Calculated properties

| Compound | Symmetry | Method | Remark | Pugh ratio (K/G) | Speed of sound (longitudinal) [km/s] | Transverse wave speed c_T [km/s] | Mean sound velocity v_m [km/s] | Debye temperature [K] | Lower limit of lattice thermal conductivity [W/(m·K)] |
|---|---|---|---|---|---|---|---|---|---|
| Sr2IrPtIn4 | Amm2, No. 38 | DFT-r2SCAN | metallic, and in good metals electrons carry most of the heat | 1.97 | 3.41 | 1.88 | 2.09 | 215 | 0.47 |
| CaNiAl4 | Pmma, No. 51 | DFT-r2SCAN | metallic, and in good metals electrons carry most of the heat | 1.23 | 7.10 | 4.43 | 4.89 | 561 | 1.3 |